First-principles data

| Formula | Symmetry | Case | Functional | Result | lab value |
|---|---|---|---|---|---|
| Ca2 O5 W1 | C2 | (001)-oriented surface, slab thickness = 16.1 Å | HSEsol | calculated minimum vertical band gap 5.191 eV | - |
| O3 Ti1 Zn1 | Cmc21 | - | HISS | calculated minimum vertical band gap 4.910 eV; hole effective mass mh* harmonically averaged over directions 1.460 m_0 | O3 Ti1 Zn1 (R-3): band gap 3.1 eV |
| Ge1 O1 | Pca21 | isolated sheet, 1 layer thick | LDA | calculated minimum vertical band gap 3.405 eV | - |
| Cd1 Cu2 In2 Se5 | Cm | (010)-oriented surface, slab thickness = 8.3 Å | HSE12 | calculated minimum vertical band gap 1.717 eV | - |
| Ca2AlGeAs | P21/m | (010) surface, 8.5 Å film | HSEsol | calculated minimum vertical band gap 0.926 eV | - |
| TaWReS6 | Cm | - | HSE06+D3(BJ) | calculated minimum vertical band gap 1.684 eV; hole effective mass mh* harmonically averaged over directions 0.715 m_0 | - |
| Li3 Nb1 O4 | I4/mmm | (100)-oriented surface, slab thickness = 8.2 Å | optB88-vdW | calculated minimum vertical band gap 3.055 eV | - |
| Mo1 Se2 Te2 W1 | Cm | - | r2SCAN-L | calculated minimum vertical band gap 1.104 eV | - |